DFT results

Calculations on tetragonal-phase (P4mm) PbZr$_{0.5}$Ti$_{0.5}$O$_3$(001) with IrO$_2$-terminated SrIrO$_3$(001) top and bottom contacts shorted together (17 cation planes thick, ending in PbO, ordered alloy, cubic perovskite SrIrO3 strained to fit the film, abrupt single-domain model) with LDA on r2SCAN+rVV10 geometries (remark: not checked against measurements; sensitive to spin) yield an out-of-plane internal field E$_{int}$ in the film (positive if parallel to the polarization) of -3.3 MV/cm.

With LDA on r2SCAN+rVV10 geometries, we obtain for a shorted capacitor of wurtzite Al0.67Sc0.33N (0001) on Pt(111) and under Al(111) (8 cation planes thick, ordered alloy with zigzag chains of the rarer cation, fcc Pt and fcc Al strained to fit the film, abrupt single-domain model, polarized toward the top interface) (remark: not checked against measurements) an out-of-plane internal field E$_{int}$ in the film (positive if parallel to the polarization) of -4.1 MV/cm.

Calculations on a shorted capacitor of polar (Pca21) HfO2 (001) between W(110) electrodes (8 cation planes thick, bcc W strained to fit the film, abrupt single-domain model, polarization counted from cubic fluorite) with LDA on r2SCAN+rVV10 geometries (remark: not checked against measurements) yield an out-of-plane internal field E$_{int}$ in the film (positive if parallel to the polarization) of 1.4 MV/cm.

Calculations on a TiN(001)/P4mm-BaTiO$_3$(001)/TiN(001) capacitor under short-circuit boundary conditions (17 cation planes thick, ending in TiO2, rock-salt TiN strained to fit the film, abrupt single-domain model) with TASK on r2SCAN+rVV10 geometries (remark: not checked against measurements; the electrode is strained by up to 6.1%; carriers spilled into the film in r2SCAN+rVV10, so barriers and fields reflect a pinned band edge, not the interface) yield an out-of-plane internal field E$_{int}$ in the film (positive if parallel to the polarization) of -0.6 MV/cm.

With LDA on r2SCAN+rVV10 geometries, we obtain for the short-circuited Mo(110)/Pca2_1-Hf$_{0.5}$Zr$_{0.5}$O$_2$(001)/Mo(110) heterostructure (8 cation layers thick, ordered alloy, bcc Mo strained to match the film, abrupt interfaces, single domain, polarization referenced to cubic fluorite) (remark: not checked against measurements) an out-of-plane internal field E$_{int}$ in the film (positive if parallel to the polarization) of -1.2 MV/cm.

Calculations on wurtzite GaN(0001) sandwiched between short-circuited N-terminated MoN(0001) electrodes (film thickness 8 cation planes, NiAs-structured MoN strained in-plane to match the film, atomically sharp interfaces, single-domain state) with PBEsol on r2SCAN+rVV10 geometries (remark: not checked against measurements; an electrode reconstructed; carriers spilled into the film in r2SCAN+rVV10, so barriers and fields reflect a pinned band edge, not the interface) yield an out-of-plane internal field E$_{int}$ in the film (positive if parallel to the polarization) of 11.9 MV/cm.

Calculations on a w-Al$_{0.67}$Sc$_{0.33}$N(0001) capacitor (Pt(111) electrodes, shorted, V = 0) (8 cation planes thick, ordered alloy with zigzag chains of the rarer cation, at -2% biaxial strain, fcc Pt strained to fit the film, abrupt single-domain model) with RPBE on r2SCAN+rVV10 geometries (remark: not checked against measurements) yield an out-of-plane internal field E$_{int}$ in the film (positive if parallel to the polarization) of 2.1 MV/cm.

With LDA on r2SCAN+rVV10 geometries, we obtain for a polar orthorhombic Hf$_{0.5}$Zr$_{0.5}$O$_2$(111) thin film (space group Pca2_1) with silicon-terminated CoSi$_2$(111) top and bottom electrodes shorted together (cation-ordered alloy, 6 cation planes thick, fluorite-structured CoSi$_2$ coherently strained to the film, sharp interfaces, no domain walls, polarization with respect to cubic fluorite) (remark: not checked against measurements) an out-of-plane internal field E$_{int}$ in the film (positive if parallel to the polarization) of 0.3 MV/cm.